Simulation summary

DFT-r2SCAN gives AgMgRhH₆ in F-43m (on the lattice of NaMgRhH6) a lowest Γ-point phonon frequency excluding acoustic modes (imaginary reported as negative) of -366.4 cm^-1, a one-third of the trace of the high-frequency dielectric tensor of 5.362, an orientationally averaged refractive index in the long-wavelength limit of 2.316 and a birefringence n∥ − n⊥ relative to the optic axis of 0.000.